DFT results

Sn at the Σ5 (310)[001] symmetric tilt grain boundary in fcc Au, substituting on the most open Au site, one solute atom per 0.54 nm² | r2SCAN meta-GGA (remark: this method missed its lab check) | segregation energy relative to a substitutional site in bulk Au (negative = favorable segregation) -0.58 eV